Computed values

* Rh(cyclo[CH2CHCHCHCHCH]) adsorbed on Rh(100): rev-vdW-DF2 (remark: a bond is so stretched that an adsorbate may be little more than its pieces) shortest bond from adsorbate Rh to surface Rh 2.50 Å, shortest C–Rh bond length between adsorbate and surface 2.12 Å, maximum C–C bond distance in the adsorbate 1.52 Å